First-principles data

| compound | space group | system | theory | remark | result |
|---|---|---|---|---|---|
| AlN | - | point defect Cl_N, charge state +2, free-carrier scattering neglected, defect concentration 1 × 10²⁰ cm⁻³, directionally averaged | r2SCAN + T-matrix and Boltzmann transport | this method missed its lab check on dopants that give free carriers; the defect's scattering is probably a little low | drop in κ_lat at T = 300 K 51 %; increase in thermal resistivity at 300 K 3.0 m K/kW |
| ZnInGaO4 | R3m | Zr on Zn's site, ordered model, charge +2, no free-carrier scattering, 1e20 defects/cm³, averaged over directions | PBEsol (partly with r2SCAN force constants) + T-matrix and Boltzmann transport | the same calculation in r2SCAN missed its lab check on dopants that give free carriers; the defect's scattering is probably a little low; the real, disordered material conducts heat much less well; probably a little high, from the phonon mesh | drop in κ_lat at T = 300 K 11 %; increase in thermal resistivity at 300 K 5.4 m K/kW |
| β-Si3N4 | P63/m | vacancy on N's site, 2c (on the threefold axis) N site, charge +1, no free-carrier scattering, 1e20 defects/cm³, averaged over directions | r2SCAN + T-matrix and Boltzmann transport | this method missed its lab check on dopants that give free carriers; the defect's scattering is probably a little low; this method makes the pure crystal's conductivity far too high; a defect's relative effect may be much too large; a lower structure may have been missed; this charge state may not be the stable one | drop in κ_lat at T = 300 K 49 % |
| 4H-SiC | P6_3mc, hexagonal | point defect S_C, 4H structure, h site of the C sublattice, 1e20 uncharged defects per cm³, mean over all directions | PBEsol (partly with r2SCAN force constants) + T-matrix and Boltzmann transport | the same calculation in r2SCAN missed its lab check; from a small supercell, whose images affect the defect strongly | drop in κ_lat at T = 300 K 49 %; increase in thermal resistivity at 300 K 2.2 m K/kW |
| GaN | - | point defect F_N, charge state +2, free-carrier scattering neglected, defect concentration 1 × 10²⁰ cm⁻³, directionally averaged | r2SCAN + T-matrix and Boltzmann transport | this method missed its lab check on dopants that give free carriers; the defect's scattering is probably a little low | drop in κ_lat at T = 300 K 51 %; increase in thermal resistivity at 300 K 4.3 m K/kW |
| corundum-type Ga2O3 | - | point defect F_O, charge state +1, free-carrier scattering neglected, defect concentration 1 × 10²⁰ cm⁻³, directionally averaged | PBEsol (partly with r2SCAN force constants) + T-matrix and Boltzmann transport | the same calculation in r2SCAN missed its lab check on dopants that give free carriers; the defect's scattering is probably a little low | drop in κ_lat at T = 300 K 3.1 %; increase in thermal resistivity at 300 K 2.1 m K/kW |
| MgO | - | point defect Na_Mg, -1 charge state, 1 × 10²⁰ defects per cm³, excluding phonon scattering by free carriers | PBEsol (partly with r2SCAN force constants) + T-matrix and Boltzmann transport | the same calculation in r2SCAN missed its lab check on dopants that give free carriers; the defect's scattering is probably a little low | drop in κ_lat at T = 300 K 7.1 %; increase in thermal resistivity at 300 K 1.4 m K/kW |
| diamond cubic Si | Fd-3m | interstitial W, neutral, 1e20 defects/cm³ | r2SCAN + T-matrix and Boltzmann transport | this method missed its lab check | drop in κ_lat at T = 300 K 72 %; increase in thermal resistivity at 300 K 15 m K/kW |
| alpha-Al2O3 | - | point defect P_i, charge state +3, free-carrier scattering neglected, defect concentration 1 × 10²⁰ cm⁻³, directionally averaged | PBEsol (partly with r2SCAN force constants) + T-matrix and Boltzmann transport | the same calculation in r2SCAN missed its lab check on dopants that give free carriers; the defect's scattering is probably a little low | drop in κ_lat at T = 300 K 30 %; increase in thermal resistivity at 300 K 12 m K/kW |
| AlAs | - | point defect H_As, off-centre H configuration, q = +2, n_def = 1 × 10^20 cm^-3, phonon–electron scattering omitted | PBEsol (partly with r2SCAN force constants) + T-matrix and Boltzmann transport | the same calculation in r2SCAN missed its lab check on dopants that give free carriers; the defect's scattering is probably a little low | drop in κ_lat at T = 300 K 71 %; increase in thermal resistivity at 300 K 35 m K/kW |
| ZnO | - | point defect Nb_Zn, charge state +3, free-carrier scattering neglected, defect concentration 1 × 10²⁰ cm⁻³, directionally averaged | HSE06 (partly with r2SCAN force constants) + T-matrix and Boltzmann transport | the same calculation in r2SCAN missed its lab check on dopants that give free carriers; the defect's scattering is probably a little low; the change in the bonds probably reaches beyond the atoms calculated | drop in κ_lat at T = 300 K 49 %; increase in thermal resistivity at 300 K 18 m K/kW |
| cubic diamond (C) | - | substitutional manganese atom, net charge -1 per defect, number density 1 x 10^20/cm^3, scattering by free charge carriers excluded | HSE06 (partly with r2SCAN force constants) + T-matrix and Boltzmann transport | the same calculation in r2SCAN missed its lab check on dopants that give free carriers; from a small supercell, whose images affect the defect strongly | drop in κ_lat at T = 300 K 75 %; increase in thermal resistivity at 300 K 1.1 m K/kW |
| zinc-blende GeSi | - | point defect Sn_Si, ordered structure, neutral charge state, defect concentration 1×10²⁰ cm⁻³ | HSE06 (partly with r2SCAN force constants) + T-matrix and Boltzmann transport | the same calculation in r2SCAN missed its lab check; the real, disordered material conducts heat much less well | drop in κ_lat at T = 300 K 59 %; increase in thermal resistivity at 300 K 11 m K/kW |
| monoclinic HfO2 | P21/c | Ta on Hf's site, charge +1, no free-carrier scattering, 1e20 defects/cm³, averaged over directions | HSE06 (partly with r2SCAN force constants) + T-matrix and Boltzmann transport | the same calculation in r2SCAN missed its lab check on dopants that give free carriers; the defect's scattering is probably a little low; the change in the bonds probably reaches beyond the atoms calculated; the host's anharmonic force constants fit less well than usual | drop in κ_lat at T = 300 K 2.0 %; increase in thermal resistivity at 300 K 1.6 m K/kW |
| diamond-cubic Ge | Fd-3m | interstitial Cu, charge +1, no free-carrier scattering, 1e20 defects/cm³ | r2SCAN + T-matrix and Boltzmann transport | this method missed its lab check on dopants that give free carriers; rough, as an atom is too loosely held to be harmonic | drop in κ_lat at T = 300 K 28 %; increase in thermal resistivity at 300 K 6.3 m K/kW |
| GaSb | - | point defect Sn_Ga, +1 charge state, 1 × 10²⁰ defects per cm³, excluding phonon scattering by free carriers | HSE06 (partly with r2SCAN force constants) + T-matrix and Boltzmann transport | the same calculation in r2SCAN missed its lab check on dopants that give free carriers; the defect's scattering is probably a little low | drop in κ_lat at T = 300 K 20 %; increase in thermal resistivity at 300 K 6.3 m K/kW |